Formula; Case; Theory; Wiberg bond order (WBO) of the titanium–nitrogen bond to the leaving group; Partial charge on the central Ti from IAO population analysis [e]; IAO atomic charge on the departing N atom [e]
third transition state in the aqueous cleavage of the Ti-N bond of TiF3-NHTi(OH)3 (a cluster model of the oxidised surface of a nitride of Ti) by HO2⁻ (keeping its O-O bond); "3 further explicit waters, etchant at 1 mol/L, a path on which the metal first binds the new group; at this point: 2 H transfers"; ωB97M-V/SMD//B3LYP-D4; 0.55; 1.57; -0.94